DFT results

rutile TiO2 supercell (16 formula units) with 1 Dy and 1 Ta substituting for Ti atoms, lowest arrangement found, stress-free, space group Cm, the ideal rutile cell's axes a ≤ b | LDA (remark: not checked against measurements; the rutile cell can't hold a distortion that may lower it; functionals disagree on how polar it is; the cell is polar, so this may be a frozen ferroelectric's response; undoped rutile TiO2 comes out much too soft; includes local shifts around the defects) | P_ion (formal charges): 4.7 μC/cm2